At the transition-state theory on ωB97M-V//r2SCAN+rVV10 with a CCSD(T) cluster correction level, the etch step (*Si)2(*SiF)GeF + HF(g) → (*Si)(*SiF)GeF2 + *SiH (HF breaking the Ge-Si back bond; Ge in place of the reacting Si atom) on Si(100)-(2×1) slab fully F-capped at the dimers, one F per dimer atom (surface area of 1.18 nm² per cell) (remark: r2SCAN+rVV10 missed its lab check on barriers) shows a log10 of the reaction rate per free site (s⁻¹) from the gas at 1 Torr and 25 °C of -24.4, a log10 of the reaction rate per free site (s⁻¹) from the gas at 1 Torr and 250 °C of -12.7, a log10 of the reaction rate per free site (s⁻¹) from the gas at 1 Torr and 600 °C of -6.3, a log10 of the surface reaction rate constant in s⁻¹ at 25 °C, from the adsorbed state of -22.3, a log10 of the surface reaction rate constant in s⁻¹ at 250 °C, from the adsorbed state of -7.2 and a log10 of the surface reaction rate constant in s⁻¹ at 600 °C, from the adsorbed state of 0.8.